clean nickel (111) surface, ordered monolayer of the thiol C6H6S (R-SH → RS* + ½ H2, R = phenyl), molecules packed at 3.85 per nm², 2 to a cell / BEEF-vdW on rev-vdW-DF2 geometries (remark: not checked against measurements; uncertain by about 0.2 μB; a ring has leant over, and binds through its carbons) / ΔM_spin of the FM slab upon adsorption: -0.6 μB per molecule